Computed values

crystal & symmetry & system & functional & remark & result \\
\hline
LiMg₂Ni₃H₉ & P3̄m1, #164 & - & DFT-r2SCAN & - & formation energy -0.25 eV/atom \\
ordered ZnTe₀.₂S₀.₄Se₀.₄ & P1, #1 & - & DFT-PBEsol & - & mean distance from Te to its 4 nearest neighbours 2.591 Å \\
CaLaPTe & R3m, #160 & neutral V_La, 28-atom simulation cell, with respect to the elemental phases & DFT-PBEsol & doubtful & formation energy 7.23 eV \\
L12 TiPt₃ & - & - & WC & - & density of states within about 0.4 eV of the Fermi level 0.769 states/eV per atom \\
ordered Cd₀.₅Zn₀.₅S & - & (110)-oriented film, t_film ≈ 10 Å, surface ∥ parent {21-30}_hex, O replacing the outermost S & HISS & - & ionization energy 7.13 eV \\
RuIr₂NiAl₄ & P4mm, #99 & (110) facet, 4.2 Å thick film & DFT-HSE06 & - & work function 4.85 eV \\
TaCrB4 & P6/mmm & Co substituting for Cr, 1 in 4 & PET-OMat-S (machine-learned potential) & - & substitution energy 0.86 eV \\
Sc4Pt3Ag & R-3m & neutral Pt vacancy (14-fold site), 32-atom cell & optPBE-vdW & - & density of states within about 0.4 eV of the Fermi level 0.760 states/eV per atom \\
ordered Ga₂.₅Al₁.₅N₃P & Cm, #8 & Ge_P (next to 3 Al and 1 Ga), site fraction 1/4 & HISS & - & density of states within about 0.4 eV of the Fermi level 0.017 states/eV per atom \\
IrIn₆Se₂S & P1, #1 & - & SG4 & - & density of states within about 0.4 eV of the Fermi level 0.235 states/eV per atom \\
Mn₄NiPd₅Cu₂ & I4/mmm, #139 & - & MACE-MPA-0 (machine-learned potential) & doubtful: the cell and its end members may not have kept one structure & energy of mixing from Mn2Pd3Cu and Mn2Ni3Cu in the P4/mmm structure 28.48 meV/atom \\
Na4SnSe4 & P-421c & (101) surface, 10.8 Å film & DFT-HSE06 & - & electron affinity 2.59 eV \\
Mg4NiCu & P4/mcc & (101) surface, 8.0 Å film & DFT-r2SCAN & - & mean distance to the nearest neighbour 2.518 Å; distance between the film's outermost nuclei 6.693 Å; shortest distance between two atoms 2.332 Å \\
CsVCl₆ & C2/m, #12 & (010) facet, 10.3 Å thick film & HSE03 & - & theoretical smallest direct gap 1.687 eV \\
IrAl3 & P63/mmc & - & rMS-RPBEl & - & density of states within about 0.4 eV of the Fermi level 0.226 states/eV per atom \\
MgRu₂Al₃ & P4/mmm, #123 & (101) facet, 11.7 Å thick film & rev-vdW-DF2 & doubtful: it includes the strain energy of another functional's geometry & surface energy 2.25 J/m2 \\
Sc₄GeS₂ & P2₁/m, #11 & neutral V_Sc (next to 2 Ge, 3 S and 1 Sc), 28-atom simulation cell, with respect to the elemental phases & DFT-r2SCAN & - & formation energy 2.08 eV \\
La₂AgBi & P4/mmm, #123 & Cd_Ag, site fraction 1/8 & AM05 & - & density of states within about 0.4 eV of the Fermi level 0.906 states/eV per atom \\
CuMnVO4 & Cmcm & Sn substituting for V, 1 in 4 & DFT-r2SCAN & not the ground state & substitution energy 4.53 eV \\
La₆Ag₅Al & - & (010)-oriented film, approx. thickness: 8 Å, orientation: {110} (parent cubic basis) & DFT-HSE06 & - & work function 3.00 eV \\
ordered Hf₀.₅Zr₀.₅S₀.₇₅Se₁.₂₅ & P1, #1 & As_Se (site 4 of 5), site fraction 1/10 & r2SCAN+D3(BJ) & - & substitution energy 2.28 eV \\
ZrNbSi₄ & F222, #22 & - & PET-OMat-S (machine-learned potential) & - & volume 15.7 Å³/atom \\
MgCd4O5 & I4/mmm & (110) surface, 9.3 Å film & DFT-HSE06 & - & theoretical band gap 1.29 eV \\
Ni₃Cu₃Sn₂ & Pmmm, #47 & - & DFT-PBEsol & - & density of states within about 0.4 eV of the Fermi level 0.522 states/eV per atom \\